Calculated properties

Crystal; Case; Theory; Remark; Harmonic wavenumber [cm-1]; Harmonic wavenumber with D in place of H [cm-1]
amorphous SiO2 with 4.1 OH/nm²; band of the O-H stretch of hydrogen-bonded OH bonded to Si (one mode per cell) at the reacting site before the step O-H* + O-HfBr3* → (O)2HfBr2* + HBr (earlier: HfBr4 binds at O-H and loses Br as HBr), computational cell 1.5 nm² in area; r2SCAN+rVV10; "such values missed their lab check in r2SCAN+rVV10; one small patch, and a learned potential made the glass"; 3518; 2567